DFT results

the reaction MoO2F2(g) + 2 H2(g) + 2/3 NH3(g) → Mo(s) + 1/3 N2(g) + 2 H2O(g) + 2 HF(g) / RPBE//rev-vdW-DF2 (remark: this method missed its lab check, putting depositions too far uphill) / electronic energy change of the reaction, ΔE: 1.26 eV / reaction free energy ΔG(T = 200 °C, pi = 1 bar for each gas): 1.02 eV / reaction free energy ΔG(T = 300 °C, pi = 1 bar for each gas): 0.91 eV / reaction free energy ΔG(T = 400 °C, pi = 1 bar for each gas): 0.81 eV
reaction RhCp(CO)2(g) + 5/2 O3(g) → Rh(s) + 3/4 CpH(g) + CO2(g) + 9/4 CO(g) + 5/2 O2(g) + 1/4 H2O(g) / optB88-vdW//rev-vdW-DF2 (remark: this method missed its lab check, putting depositions too far uphill) / electronic energy change of the reaction, ΔE: -7.07 eV / reaction free energy ΔG(T = 200 °C, pi = 1 bar for each gas): -9.37 eV / reaction free energy ΔG(T = 300 °C, pi = 1 bar for each gas): -9.83 eV / reaction free energy ΔG(T = 400 °C, pi = 1 bar for each gas): -10.29 eV